Simulation summary

* gaseous Zn(OH), name: hydroxozinc: binary-encounter-Bethe (BEB) theory on G0W0 levels//ωB97X-D3(BJ) (remark: not checked against measurements) electron-impact total ionization cross section (TICS) at 10 eV 0.146 Å², electron-impact total ionization cross section (TICS) at 12 eV 0.458 Å², electron-impact total ionization cross section (TICS) at 15 eV 1.10 Å², electron-impact total ionization cross section (TICS) at 20 eV 2.13 Å², electron-impact total ionization cross section (TICS) at 30 eV 3.60 Å², electron-impact total ionization cross section (TICS) at 50 eV 4.95 Å²
* gaseous HfCl(NMe2)3, name: chlorotris(dimethylamido)hafnium: binary-encounter-Bethe (BEB) theory on G0W0 levels//ωB97X-D3(BJ) (remark: not checked against measurements) electron-impact total ionization cross section (TICS) at 10 eV 0.747 Å², electron-impact total ionization cross section (TICS) at 12 eV 2.18 Å², electron-impact total ionization cross section (TICS) at 15 eV 5.79 Å², electron-impact total ionization cross section (TICS) at 20 eV 13.4 Å², electron-impact total ionization cross section (TICS) at 30 eV 24.2 Å², electron-impact total ionization cross section (TICS) at 50 eV 32.7 Å²
* gaseous SnEt4, name: tetraethyltin: binary-encounter-Bethe (BEB) theory on G0W0 levels//ωB97X-D3(BJ) (remark: not checked against measurements) electron-impact total ionization cross section (TICS) at 10 eV 0.335 Å², electron-impact total ionization cross section (TICS) at 12 eV 1.36 Å², electron-impact total ionization cross section (TICS) at 15 eV 4.51 Å², electron-impact total ionization cross section (TICS) at 20 eV 11.5 Å², electron-impact total ionization cross section (TICS) at 30 eV 21.2 Å², electron-impact total ionization cross section (TICS) at 50 eV 28.3 Å²
* gaseous CrOF, name: fluorooxochromium: binary-encounter-Bethe (BEB) theory on G0W0 levels//ωB97X-D3(BJ) (remark: not checked against measurements) electron-impact total ionization cross section (TICS) at 10 eV 0.0182 Å², electron-impact total ionization cross section (TICS) at 12 eV 0.112 Å², electron-impact total ionization cross section (TICS) at 15 eV 0.552 Å², electron-impact total ionization cross section (TICS) at 20 eV 1.80 Å², electron-impact total ionization cross section (TICS) at 30 eV 3.60 Å², electron-impact total ionization cross section (TICS) at 50 eV 5.38 Å²
* gaseous Ni(MeCp)H, name: hydrido(methylcyclopentadienyl)nickel: binary-encounter-Bethe (BEB) theory on G0W0 levels//ωB97X-D3(BJ) (remark: not checked against measurements) electron-impact total ionization cross section (TICS) at 10 eV 0.373 Å², electron-impact total ionization cross section (TICS) at 12 eV 1.23 Å², electron-impact total ionization cross section (TICS) at 15 eV 2.98 Å², electron-impact total ionization cross section (TICS) at 20 eV 6.58 Å², electron-impact total ionization cross section (TICS) at 30 eV 12.0 Å², electron-impact total ionization cross section (TICS) at 50 eV 16.7 Å²
* gaseous In(OAc)2, name: bis(acetato)indium: binary-encounter-Bethe (BEB) theory on G0W0 levels//ωB97X-D3(BJ) (remark: not checked against measurements) electron-impact total ionization cross section (TICS) at 10 eV 0.153 Å², electron-impact total ionization cross section (TICS) at 12 eV 0.595 Å², electron-impact total ionization cross section (TICS) at 15 eV 2.07 Å², electron-impact total ionization cross section (TICS) at 20 eV 5.83 Å², electron-impact total ionization cross section (TICS) at 30 eV 11.8 Å², electron-impact total ionization cross section (TICS) at 50 eV 17.7 Å²
* gaseous SnH2(OH2), name: aquadihydridotin: binary-encounter-Bethe (BEB) theory on G0W0 levels//ωB97X-D3(BJ) (remark: not checked against measurements) electron-impact total ionization cross section (TICS) at 10 eV 0.658 Å², electron-impact total ionization cross section (TICS) at 12 eV 1.63 Å², electron-impact total ionization cross section (TICS) at 15 eV 2.99 Å², electron-impact total ionization cross section (TICS) at 20 eV 4.88 Å², electron-impact total ionization cross section (TICS) at 30 eV 7.08 Å², electron-impact total ionization cross section (TICS) at 50 eV 8.28 Å²
* gaseous VO(OH), name: hydroxooxovanadium: binary-encounter-Bethe (BEB) theory on Hartree-Fock orbitals with an ωB97M-V threshold (remark: not checked against measurements) electron-impact total ionization cross section (TICS) at 10 eV 0.0905 Å², electron-impact total ionization cross section (TICS) at 12 eV 0.294 Å²
* gaseous OsI2, name: osmium diiodide: binary-encounter-Bethe (BEB) theory on G0W0 levels//ωB97X-D3(BJ) (remark: not checked against measurements) electron-impact total ionization cross section (TICS) at 10 eV 0.280 Å², electron-impact total ionization cross section (TICS) at 12 eV 2.04 Å², electron-impact total ionization cross section (TICS) at 15 eV 5.36 Å², electron-impact total ionization cross section (TICS) at 20 eV 9.64 Å², electron-impact total ionization cross section (TICS) at 30 eV 14.4 Å², electron-impact total ionization cross section (TICS) at 50 eV 17.0 Å²
* gaseous RuMeF2, name: difluoro(methyl)ruthenium: binary-encounter-Bethe (BEB) theory on Hartree-Fock orbitals with an ωB97M-V threshold (remark: not checked against measurements) electron-impact total ionization cross section (TICS) at 10 eV 0.00458 Å²
* gaseous TiF2Cl, name: chlorodifluorotitanium: binary-encounter-Bethe (BEB) theory on Hartree-Fock orbitals with an ωB97M-V threshold (remark: not checked against measurements) electron-impact total ionization cross section (TICS) at 10 eV 0.0110 Å², electron-impact total ionization cross section (TICS) at 12 eV 0.0977 Å², electron-impact total ionization cross section (TICS) at 15 eV 0.568 Å², electron-impact total ionization cross section (TICS) at 20 eV 1.95 Å², electron-impact total ionization cross section (TICS) at 30 eV 4.38 Å², electron-impact total ionization cross section (TICS) at 50 eV 6.66 Å²